Calculated properties

Compound & Method & Remark & Result \\
\hline
insertion reaction SiCl(CH3)3 + SiF2 → CH3Si(CH3)2SiClF2 in the gas phase & CCSD(T)//ωB97X-D3(BJ) & the same calculation in ωB97M-V missed its lab check on activation energies & enthalpic barrier at 298 K from infinitely separated reactants along the singlet reaction path 73.7 kJ mol⁻¹ \\
gas-phase reaction MoCl4F + HF → MoCl3F2 + HCl & PBE0-D3(BJ)//ωB97X-D3(BJ) & the same calculation in ωB97M-V missed its lab check on activation energies & ΔH‡(298 K) relative to separated reactants on the doublet surface 11.6 kJ mol⁻¹ \\
gas-phase protolysis ScCp2Cl + CH3OH → Sc(CH3O)CpCl + CpH & PW6B95-D3(BJ)//ωB97X-D3(BJ) & the same calculation in ωB97M-V missed its lab check on activation energies; the saddle lies below the separated products & enthalpic barrier at 298 K from infinitely separated reactants along the singlet reaction path 29.9 kJ mol⁻¹ \\
gas-phase ligand exchange between MoBr4 and SiH2I2 to form MoBr3I and SiH2BrI & ωB97M-V//ωB97X-D3(BJ) & not checked against measurements & enthalpy barrier at 298 K with respect to the free reactants on the triplet potential energy surface 68.5 kJ mol⁻¹ \\
gas-phase reaction SiH3F + H2 → SiH4 + HF & PBE0-D3(BJ)//ωB97X-D3(BJ) & the same calculation in ωB97M-V missed its lab check on activation energies & enthalpic barrier at 298 K from infinitely separated reactants along the singlet reaction path 225.5 kJ mol⁻¹ \\
vapor-phase conversion of RhCl(PF3) into RhH(SH)Cl(PF3) via H2S oxidative addition & PW6B95-D3(BJ)//ωB97X-D3(BJ) & the same calculation in ωB97M-V missed its lab check on activation energies & enthalpy barrier at 298 K with respect to the free reactants on the triplet potential energy surface 11.2 kJ mol⁻¹ \\
gas-phase protolysis WHCp2I + HI → WCp2I2 + H2 & ωB97M-V//ωB97X-D3(BJ) & this method missed its lab check on activation energies & enthalpic barrier at 298 K from infinitely separated reactants along the singlet reaction path 113.9 kJ mol⁻¹ \\
Al(CH3CH(CH3)O)(CH3)F + HF → Al(CH3CH(CH3)O)F2 + CH4 (gas phase) & r2SCAN-D4//ωB97X-D3(BJ) & the same calculation in ωB97M-V missed its lab check on activation energies & enthalpic barrier at 298 K from infinitely separated reactants along the singlet reaction path -35.1 kJ mol⁻¹ \\
gas-phase protolysis MoCp2Cl2 + CH3OH → Mo(CH3O)CpCl2 + CpH & r2SCAN-D4//ωB97X-D3(BJ) & the same calculation in ωB97M-V missed its lab check on activation energies & enthalpy barrier at 298 K with respect to the free reactants on the triplet potential energy surface 58.7 kJ mol⁻¹ \\